{"compound": "amorphous SiO2 with 4.1 OH per nm²", "system": "band of the Si-O stretch of OH bonded to Si (mixed with the Si-O stretch of O bonded to Hf and Si; one mode per cell) at the reacting site before the step (O)2Hf(NEtMe)2* + H2O → (O)2Hf(NEtMe)(OH)* + HNEtMe (earlier: Hf(NEtMe)4 binds at O-H and loses NEtMe as HNEtMe, then the grafted group loses NEtMe as HNEtMe to another O-H), 1.5 nm² cell", "method": "PBEsol", "remark": "one small patch, and a learned potential made the glass", "avg. bond length (stretching bonds) [Å]": 1.609}